{"compound": "Pd2Au2Ag3", "space_group": "C2/m", "method": "SCAN+rVV10", "density of states within about 0.2 eV of the Fermi level [states/eV per atom]": 0.299}
{"compound": "(11-20) TaNb3C2N2 surface", "space_group": "P-6m2", "system": "7.5 Å thick", "method": "mBEEF", "density of states within about 0.2 eV of the Fermi level [states/eV per atom]": 0.595}
{"compound": "Zr4CN3", "space_group": "P4/mmm", "method": "HSE", "density of states within about 0.2 eV of the Fermi level [states/eV per atom]": 0.255}
{"compound": "(010) Ca2AgCu2 surface", "space_group": "C2/c", "system": "5.6 Å thick", "method": "HSEsol", "remark": "doubtful", "density of states within about 0.2 eV of the Fermi level [states/eV per atom]": 0.382}